crystal  symmetry  system  method  remark  result  experiment
Ti3WC4  P63/mmc  temperature: 300  Boltzmann equation in PET-MAD, on a structure that the potential relaxed and DFT didn't  without scattering by electrons; metallic, and in good metals electrons carry most of the heat; the lattice part leaves out scattering by electrons, so may be too high  average lattice thermal conductivity at 300 K from the Boltzmann transport equation with a machine-learned potential 21.73 W m-1 K-1; Tr(κL)/3 of the isotope-pure crystal at 300 K from the phonon Boltzmann equation with an ML interatomic potential 23.99 W m-1 K-1  -
stannite Cu2ZnGeSe4  I-42m  temperature: 300  Boltzmann equation in PET-MAD, on a structure that the potential relaxed and DFT didn't  -  average lattice thermal conductivity at 300 K from the Boltzmann transport equation with a machine-learned potential 6.19 W m-1 K-1; largest principal value of the lattice thermal conductivity tensor at 300 K (machine learning interatomic potential, phonon BTE) 6.38 W m-1 K-1; lattice thermal conductivity along the least conductive direction at 300 K (BTE, machine-learned potential) 5.79 W m-1 K-1; MLIP-based Boltzmann-transport lattice thermal conductivity anisotropy (highest/lowest direction) at 300 K 1.10; Tr(κL)/3 of the isotope-pure crystal at 300 K from the phonon Boltzmann equation with an ML interatomic potential 6.27 W m-1 K-1; average phonon broadening relative to mode frequency at 300 K from the BTE with a machine-learning force field 2.56 %  Cu2ZnGeSe4 (phase not stated): thermal conductivity = 3.21 W/(m K) (300 K)